Calculated properties

| crystal | symmetry | functional | resistivity times mean free path along worst axis [×10⁻¹⁶ Ω m²] |
|---|---|---|---|
| orthorhombic DyOsB₄ | #55 | r2SCAN meta-GGA | 35.2 |